Simulation summary

a-Al₂O₃/a-InGaZn₄O₇ stack, O atom (bonded to 1 H at 0.98 Å and 2 Al at 1.82 to 1.91 Å; bonded to the added H; 1.8 Å into the amorphous Al2O3 from the interface) at an O vacancy with added 2 H (charge +4; 1.6 Å into the amorphous Al2O3 from the interface) in a stack; HSE06 ΔSCF (remark: atoms' shifts narrowly missed their lab check; one small model of the interface; includes a wider rearrangement of the stack; atoms move off their sites; the passivant doesn't stay bonded at the defect); XPS binding-energy shift of O 1s from the same atom's defect-free value: 4.36 eV
pair of neutral Be and Ca atoms in vacuum, lowest electronic state found, the interaction energy over the bare nuclei's repulsion; scalar-relativistic r2SCAN (remark: not checked against measurements); screening function of the repulsive pair potential at 0.3 Å: 0.222; screening function of the repulsive pair potential at 0.35 Å: 0.180; screening function of the repulsive pair potential at 0.4 Å: 0.148; screening function of the repulsive pair potential at 0.45 Å: 0.124; screening function of the repulsive pair potential at 0.5 Å: 0.105; screening function of the repulsive pair potential at 0.6 Å: 0.0800